| Crystal | System | Functional | Remark | Infrared intensity per cell for polarization perpendicular to the surface [km/mol] |
|---|---|---|---|---|
| α-cristobalite SiO2(101) with 4.9 single silanols per nm² | band of the Mo-Cl stretch of Cl bonded to Mo (mixed with the Mo-S stretch of SH bonded to Mo; one mode per cell) at the reacting site after the step O-MoOCl3* + H2S → O-MoOCl2(SH)* + HCl (earlier: MoOCl4 binds at O-H and loses Cl as HCl), 1.6 nm² cell | r2SCAN+rVV10 | not checked against measurements; the product may have lower forms; less sure, as it couples to atoms that were held | 0.4 |